Computed values

Formula, Space group, System, Method, Mean isomer shift against InSb [mm/s]
Tm₅Sb₃, Pnma, Mössbauer hyperfine parameters of 121Sb, r2SCAN+rVV10, 1.87
BaAgSb, R3m, Mössbauer hyperfine parameters of 121Sb, r2SCAN+rVV10, 1.22
BaSbSe₂F, P-1, Mössbauer hyperfine parameters of 121Sb, r2SCAN+rVV10, -3.94
CaLaY2Sb4, P2/m, 121Sb Mössbauer spectrum, r2SCAN+rVV10, 1.00
Sb₅O₇I, P2₁/c, Mössbauer hyperfine parameters of 121Sb, r2SCAN+rVV10, -3.87
La8SiSb5, I-4, 121Sb Mössbauer spectrum, r2SCAN+rVV10, 1.25
Ca3Y2Sb3O14, C2/m, 121Sb Mössbauer spectrum, r2SCAN, 8.48
La2MnRh4Sb3, P-4m2, 121Sb Mössbauer spectrum, r2SCAN, 2.24
Mn3Am2Sb4S12, C2/m, 121Sb Mössbauer spectrum, r2SCAN, -6.22
Ni12PtSb3, P4/mmm, 121Sb Mössbauer spectrum, r2SCAN, 3.06
Ti2Nb4C3Sb3, C2/c, 121Sb Mössbauer spectrum, r2SCAN, 0.48
Ca₂CuZn₂Sb₃, P6₃/mmc, Mössbauer hyperfine parameters of 121Sb, r2SCAN+rVV10, 1.65
BiSb₃Te₃S₃, Cm, Mössbauer hyperfine parameters of 121Sb, r2SCAN+rVV10, -6.74
Rh₃PdSb₂, Pmc2₁, Mössbauer hyperfine parameters of 121Sb, r2SCAN, 2.60
SmGaSb₂, C222₁, Mössbauer hyperfine parameters of 121Sb, r2SCAN+rVV10, -0.15
La₂Ir₃Sb₄, Pnma, Mössbauer hyperfine parameters of 121Sb, r2SCAN, 1.35